DFT results

According to r2SCAN on r2SCAN+rVV10 geometries, the reaction Si-O + HF → Si-F + H-O of one molecule with one Si-O bond in amorphous SiO2 of ordinary density, built by bond switching (at one 1.62 Å bond picked for a low transition state, with the attacked Si bonded to 4 O, and the leaving O to 2 Si at an angle of 122° to the bond) (remark: not checked against measurements; the glass is a bond-switching model) has an energy of the molecule beside the bond before it reacts (relative to the free gas and the empty glass) of -0.36 eV.

According to r2SCAN+rVV10, the reaction Si-O + HBr → Si-Br + H-O of one molecule with one Si-O bond in porous organosilicate glass (SiCOH) with two methyl groups to three Si (modelled as Si27C18O45H54) (at one 1.61 Å bond picked as typical, with the attacked Si bonded to 4 O, and the leaving O to 2 Si at an angle of 143° to the bond, at the transition state) (remark: the glass is a bond-switching model; the highest of 2 saddles) has a Bader charge of the attacked Si of 3.20 e, a Bader charge of the leaving O of -1.51 e, a Bader charge of the molecule's Br of -0.73 e and a Bader charge of the transferred H of 0.67 e.

At the DFT-LDA level, Ba-doped tetragonal (P42/nmc) HfO<sub>2</sub> with Ba on 3.12% of cation sites and compensating vacancies on 1.56% of O sites (in-plane lattice fixed to the polar phase's (111) plane at -2% biaxial strain, most stable orientation of this phase, one Hf<sub>31</sub>BaO<sub>63</sub> special quasirandom structure) (remark: not checked against measurements; the tetragonal cell is distorted, and is tetragonal only on average) shows a shortest edge of the pseudocubic cell of 5.030 Å, a middle edge of the pseudocubic cell of 5.042 Å and a longest edge of the pseudocubic cell of 5.066 Å.

At the r2SCAN on r2SCAN+rVV10 geometries level, a surface Ga atom (bonded to 4 N; 2.5 Å below the surface's top heavy atom; one of 6 alike) of GaN(10-10), with one F on each top Ga and one H on each top N shows a Bader charge of Ga (ground state) of 1.64 e and a Bader charge of Ga (with the core hole, counting its charge) of 1.97 e.

At the r2SCAN on r2SCAN+rVV10 geometries level, hexagonal WS<sub>2</sub> (2H, P63/mmc) with 6.25% Cl occupancy of the S site (2.3×10²¹ Cl atoms/cm³) (bulk layered structure, periodically repeated neutral impurities, r2SCAN+rVV10 lattice of the pure host, spin-orbit coupling not included) (remark: not checked against measurements; one dopant per cell can't show mixed charge states) shows a number of free electrons per dopant of 1.

At the r2SCAN + defect scattering theory level, a cobalt-on-silicon antisite in CoSi<sub>2</sub> (Fm-3m, no. 225) (remark: not checked against measurements) shows a residual resistivity in the dilute limit of 21.0 μΩ cm per at.%.

At the r2SCAN+rVV10 level, SiH<sub>3</sub>(NiPr<sub>2</sub>) adsorbed on hydroxylated monoclinic HfO<sub>2</sub>(-111), with 2.3 terminal OH, 2.3 bridging OH and 2.3 H<sub>2</sub>O per nm² (intact molecule, surface coverage 0.76 nm^-2) (remark: not checked against measurements) shows an adsorption energy (negative if bound) of -0.80 eV.

According to r2SCAN meta-GGA, an In atom (neighbours O at 2.07, 2.07, 2.18, 2.21, 2.43 and 2.43 Å; nearest metal Zn at 2.93 Å; 7.57 Å from the defect) at an O vacancy holding one H (charge 0; as H on metal; the missing O was bonded to 2 In and 2 Zn; nearest metals Zn at 1.7 Å, Zn at 1.7 Å, In at 2.7 Å, Ga at 3.0 Å and In at 3.2 Å) in InGaZnO<sub>4</sub> quenched into the amorphous state at 270 K ps⁻¹ (remark: not checked against measurements; a learned potential made the glass; the structure isn't a minimum in HSE06; it may ionize in a larger cell; this method's Ga and In couplings were 30 to 70% too small in two measured radicals; the isotropic part lacks core polarization; this form is never the stable one in HSE06) has an isotropic ¹¹⁵In hyperfine coupling of 47.7 MHz, a principal ¹¹⁵In hyperfine value (smallest in size) of 47.0 MHz, a principal ¹¹⁵In hyperfine value (middle in size) of 47.3 MHz and a principal ¹¹⁵In hyperfine value (largest in size) of 48.8 MHz.